Within HSE06, Ag on Al's site in wurtzite AlN [P63mc] (charge +1, spin 3/2, about C3v symmetry, nucleus: Al with 4 N at 1.87 to 1.90 Å, 3.13 Å from the atom with the most spin, mean of 3 alike) is found to have a ²⁷Al quadrupolar coupling constant of 5.11 MHz, an asymmetry of the EFG tensor of 0.36, a spin-up minus spin-down electron count in the atom's Voronoi cell of 0.003 electrons, a s-orbital spin population in the atom's PAW sphere of -0.002 electrons, a spin-up minus spin-down p occupation in the atom's PAW sphere of -0.002 electrons and a d-orbital spin population in the atom's PAW sphere of 0.003 electrons.